Computed values

formula	system	functional	remark	result
amorphous InGaZnO4 cooled from the melt at 270 K/ps	O atom (bonded to 3 In and 1 Ga; 3.29 Å from the defect) at an O vacancy (charge 0; the missing O was bonded to 2 In and 1 Ga; nearest metals Ga at 1.1 Å, In at 2.0 Å, In at 3.0 Å, Zn at 3.2 Å and In at 3.6 Å)	HSE06 on r2SCAN geometries	such values missed their lab check; a learned potential made the glass; includes a lasting rearrangement of the glass	quadrupole coupling C_Q of ¹⁷O -2.42 MHz
a-InGaO (In:Ga = 1:1)	O atom (bonded to 2 In and 1 Ga; 3.68 Å from the defect) at an O vacancy holding two H (charge 0; as two H on metals; the missing O was bonded to 2 In and 1 Ga; nearest metals Ga at 1.9 Å, In at 2.1 Å, In at 2.2 Å, Ga at 3.6 Å and In at 3.7 Å)	r²SCAN	such values missed their lab check; a learned potential made the glass	quadrupole coupling C_Q of ¹⁷O 6.46 MHz; field-gradient asymmetry η 0.20
amorphous indium gallium zinc oxide with an atomic ratio of In:Ga:Zn = 1:1:2	O atom (bonded to 2 In and 2 Zn; 3.98 Å from the defect) at an O vacancy (charge +2; the missing O was bonded to 1 In and 3 Zn; nearest metals Zn at 2.0 Å, Zn at 2.0 Å, Zn at 2.3 Å, In at 2.4 Å and In at 3.3 Å)	LAK on r2SCAN geometries	such values missed their lab check; a learned potential made the glass; includes a lasting rearrangement of the glass	quadrupole coupling C_Q of ¹⁷O 1.48 MHz
amorphous indium gallium zinc oxide with an atomic ratio of In:Ga:Zn = 1:1:4	O atom (bonded to 1 In, 2 Ga and 1 Zn; 3.56 Å from the defect) at an O vacancy holding two H (charge +2; as one H on metal and a hydroxyl; the missing O was bonded to 1 In and 3 Zn; nearest metals Zn at 1.9 Å, Zn at 2.0 Å, Zn at 2.4 Å, In at 2.6 Å and Ga at 3.1 Å)	LAK on r2SCAN geometries	such values missed their lab check; a learned potential made the glass	quadrupole coupling C_Q of ¹⁷O -2.16 MHz
amorphous indium gallium zinc oxide with an atomic ratio of In:Ga:Zn = 4:1:1	O atom (neighbours Zn at 1.93 Å (which has 4 O), Zn at 1.95 Å (5 O), In at 2.08 Å (5 O); 2.64 Å from the defect) at interstitial H (charge -1; as H on metal; nearest metals In at 1.8 Å, In at 1.9 Å, Zn at 3.1 Å, In at 3.3 Å and Ga at 3.3 Å)	LAK on r2SCAN geometries	such values missed their lab check; a learned potential made the glass; usually not the lowest form at this charge	quadrupole coupling C_Q of ¹⁷O 3.53 MHz; field-gradient asymmetry η 0.83
amorphous indium gallium zinc oxide with an atomic ratio of In:Ga:Zn = 4:2:3	O atom (bonded to 2 In and 1 Ga; to 1 In and 2 Ga without the defect; 1.60 Å from the defect) at an O vacancy (charge +2; the missing O was bonded to 3 In and 1 Ga; nearest metals In at 2.0 Å, In at 2.4 Å, In at 2.7 Å, Ga at 2.9 Å and In at 3.2 Å)	HSE06 on r2SCAN geometries	such values missed their lab check; a learned potential made the glass	quadrupole coupling C_Q of ¹⁷O 5.13 MHz
amorphous indium gallium zinc oxide with an atomic ratio of In:Ga:Zn = 3:1:2	O atom (bonded to 3 In; 3.10 Å from the defect) at an O vacancy (charge +2; the missing O was bonded to 2 In, 1 Ga and 1 Zn; nearest metals In at 2.1 Å, In at 2.3 Å, Ga at 2.4 Å, Zn at 2.9 Å and Ga at 3.3 Å)	LAK on r2SCAN geometries	such values missed their lab check; a learned potential made the glass; includes a lasting rearrangement of the glass; the sign means little, as η is near 1	quadrupole coupling C_Q of ¹⁷O -3.69 MHz
amorphous indium gallium zinc oxide with an atomic ratio of In:Ga:Zn = 1:2:1	O atom (bonded to 2 In, 1 Ga and 1 Zn; 4.00 Å from the defect) at an O vacancy holding one H (charge +1; as H on metal; the missing O was bonded to 2 In and 1 Ga; nearest metals In at 2.0 Å, In at 2.1 Å, Ga at 3.0 Å, In at 3.3 Å and Zn at 3.3 Å)	r²SCAN	such values missed their lab check; a learned potential made the glass	quadrupole coupling C_Q of ¹⁷O -3.28 MHz; field-gradient asymmetry η 0.68
amorphous indium gallium zinc oxide with an atomic ratio of In:Ga:Zn = 1:3:6	O atom (neighbours Ga at 1.80 Å (which has 4 O), Ga at 1.85 Å (4 O), Zn at 2.06 Å (4 O); 3.22 Å from the defect) at an O vacancy (charge +2; the missing O was bonded to 2 Ga and 1 Zn; nearest metals Ga at 1.8 Å, Zn at 2.0 Å, Ga at 2.7 Å, Zn at 3.0 Å and Zn at 3.5 Å)	LAK on r2SCAN geometries	such values missed their lab check; a learned potential made the glass; includes a lasting rearrangement of the glass; the sign means little, as η is near 1	quadrupole coupling C_Q of ¹⁷O 4.87 MHz; field-gradient asymmetry η 0.93
Ga2O3 in the amorphous state	O atom (bonded to 3 Ga at 1.87 to 1.92 Å), defect-free, quenched sample 2	HSE06 on r2SCAN geometries	such values missed their lab check; a learned potential made the glass	quadrupole coupling C_Q of ¹⁷O 6.00 MHz
a-InZnO (In:Zn = 1:5)	O atom (bonded to 1 In and 3 Zn; 3.85 Å from the defect) at an O vacancy holding one H (charge +1; as H on metal; the missing O was bonded to 4 Zn; nearest metals Zn at 1.8 Å, Zn at 1.8 Å, Zn at 2.4 Å, Zn at 2.9 Å and Zn at 3.1 Å)	LAK on r2SCAN geometries	such values missed their lab check; a learned potential made the glass	quadrupole coupling C_Q of ¹⁷O 1.92 MHz
amorphous In-Ga-Zn oxide (In:Ga:Zn = 2:1:1)	O atom (bonded to 3 In and 1 Zn; 2.75 Å from the defect) at an O vacancy holding one H (charge -1; as H on metal; the missing O was bonded to 2 In and 2 Zn; nearest metals Zn at 1.5 Å, In at 2.1 Å, In at 2.2 Å, Zn at 2.4 Å and In at 3.4 Å)	r²SCAN	such values missed their lab check; a learned potential made the glass; it may ionize in a larger cell; metals trap two of the electrons, and in HSE06 such forms are almost never as stable as charge +1	quadrupole coupling C_Q of ¹⁷O 1.36 MHz; field-gradient asymmetry η 0.35
amorphous In-Ga-Zn oxide (In:Ga:Zn = 5:1:6)	O atom (bonded to 4 In; 2.53 Å from the defect) at interstitial H (charge -1; as H on metal; nearest metals In at 1.9 Å, In at 2.0 Å, In at 2.2 Å, Zn at 2.9 Å and In at 3.5 Å)	r²SCAN	such values missed their lab check; a learned potential made the glass; usually not the lowest form at this charge; includes a lasting rearrangement of the glass	quadrupole coupling C_Q of ¹⁷O 3.33 MHz; field-gradient asymmetry η 0.41
a-InZnO (In:Zn = 1:1)	O atom (bonded to 3 In and 1 Zn; 3.20 Å from the defect) at interstitial H (charge +1; as a hydroxyl; nearest metals In at 2.6 Å, In at 2.6 Å, In at 2.7 Å, In at 2.8 Å and In at 2.8 Å)	LAK on r2SCAN geometries	such values missed their lab check; a learned potential made the glass; includes a lasting rearrangement of the glass	quadrupole coupling C_Q of ¹⁷O -2.33 MHz
In2O3 in the amorphous state	O atom (bonded to 3 In at 2.12 to 2.15 Å), defect-free, quenched sample 2	r²SCAN	such values missed their lab check; a learned potential made the glass	quadrupole coupling C_Q of ¹⁷O 4.60 MHz; field-gradient asymmetry η 0.45
amorphous indium gallium zinc oxide with an atomic ratio of In:Ga:Zn = 3:1:1	O atom (bonded to 2 Ga and 1 Zn; 2.61 Å from the defect) at interstitial H (charge -1; as a hydroxyl; nearest metals Zn at 2.3 Å, Zn at 2.4 Å, Ga at 2.5 Å, Ga at 2.6 Å and In at 2.6 Å)	HSE06 on r2SCAN geometries	such values missed their lab check; a learned potential made the glass; it may ionize in a larger cell; metals trap two of the electrons, and in HSE06 such forms are almost never as stable as charge +1	quadrupole coupling C_Q of ¹⁷O 4.99 MHz